DFT results

orthorhombic Ni2NbBO6(310) slab (Pnma) / r2SCAN meta-GGA / surface energy σ: 1.17 J m-2
trigonal Mg5NbRh6(20-21) slab (P-3m1) / r2SCAN meta-GGA / surface energy σ: 1.99 J m-2
trigonal YCuTe2(01-12) slab (P3m1) / r2SCAN meta-GGA / surface energy σ: 0.35 J m-2
hexagonal Ti3Rh2Cd3(20-21) slab (P-62m) / r2SCAN meta-GGA / surface energy σ: 1.57 J m-2